Cr3Nb2Si (P6_3/mmc, #194)
functional: HSE
electronic density of states near the Fermi level (within about 0.4 eV): 0.322 states/eV per atom
VRH shear modulus G: 133.5 GPa
polycrystalline Young's modulus (Hill): 340.6 GPa
C11: 442.1 GPa
C12: 174.4 GPa
C13: 145.5 GPa

Al3Cu2 (P-3m1, #164), substitutional Zr impurity at the Cu site, 1 out of 18
functional: r2SCAN+rVV10
electronic density of states near the Fermi level (within about 0.4 eV): 0.288 states/eV per atom

cubic Laves phase Pt2Ho, neutral Pt monovacancy, simulation box of 24 atoms
functional: GGA-PBEsol
electronic density of states near the Fermi level (within about 0.4 eV): 1.989 states/eV per atom
spin polarization ratio near the Fermi energy: -69.28 %
total spin moment per cell: 28.95 μ_B
highest spin magnetic moment among all atomic sites: 3.582 μ_B

Nb3TiCN3 (Pm-3m, #221), neutral C monovacancy, simulation box of 32 atoms
functional: r²SCAN
electronic density of states near the Fermi level (within about 0.4 eV): 0.437 states/eV per atom

WTi2 (P-3m1, #164)
functional: HSE
electronic density of states near the Fermi level (within about 0.4 eV): 1.043 states/eV per atom

Sc5GeTe5 (P-1, #2)
functional: BEEF-vdW
electronic density of states near the Fermi level (within about 0.4 eV): 0.334 states/eV per atom

MnPdP (P31m), neutral P vacancy (3-fold site), 27-atom cell
functional: r²SCAN
electronic density of states near the Fermi level (within about 0.4 eV): 0.555 states/eV per atom
spin polarization ratio near the Fermi energy: -21.35 %
total spin moment per cell: 28.7 μ_B
highest spin magnetic moment among all atomic sites: 3.689 μ_B

Zn6TiMg (P4/mmm, #123), substitutional Ca impurity at the Mg site, 1 out of 4
functional: r2SCAN+SOC
electronic density of states near the Fermi level (within about 0.4 eV): 0.560 states/eV per atom

Y2SiS (I4_1/amd, #141)
functional: DFT-LDA
electronic density of states near the Fermi level (within about 0.4 eV): 0.267 states/eV per atom

Cr3Ge (Pm-3n, #223), substitutional Mn impurity at the Ge site, 1 out of 8
functional: BEEF-vdW
electronic density of states near the Fermi level (within about 0.4 eV): 0.856 states/eV per atom
spin polarization ratio near the Fermi energy: 2.63 %
highest spin magnetic moment among all atomic sites: 1.930 μ_B

La6GeAs3S2 (P-1, #2), neutral interstitial Ge, simulation box of 36 atoms
functional: DFT-LDA
electronic density of states near the Fermi level (within about 0.4 eV): 0.309 states/eV per atom

Ag8As (I4/mmm)
functional: GGA-PBEsol
electronic density of states near the Fermi level (within about 0.4 eV): 0.302 states/eV per atom

NiSr8Ba6 (R-3, #148)
functional: r²SCAN
electronic density of states near the Fermi level (within about 0.4 eV): 1.282 states/eV per atom

FeZr5Sb3 (P6_3/mcm, #193)
functional: GGA-PBEsol
electronic density of states near the Fermi level (within about 0.4 eV): 0.723 states/eV per atom
spin polarization ratio near the Fermi energy: -5.18 %
highest spin magnetic moment among all atomic sites: 1.261 μ_B

Zn3Pt2Pd2Sc2 (Cm, #8)
functional: r²SCAN
electronic density of states near the Fermi level (within about 0.4 eV): 0.322 states/eV per atom
mixing energy relative to Sc2Pt4Zn3 and Sc2Pd4Zn3 in the C2/m structure: -12.14 meV per atom

Li2PtAl (F-43m), neutral Li-on-Pt antisite, 64-atom cell
functional: r2SCAN+SOC
electronic density of states near the Fermi level (within about 0.4 eV): 0.323 states/eV per atom